First-principles data

BaB₂S₄ [P2₁/c] by r²SCAN -> high-frequency edge of the phonon DOS 778 1/cm, frequency of the highest longitudinal optical (LO) mode at the Γ point 778 1/cm, average phonon frequency 341 1/cm, equivalent Debye temperature for the first phonon frequency moment 654 K, largest phonon band gap 88 1/cm, phonon zero-point energy EZP 63.4 meV per atom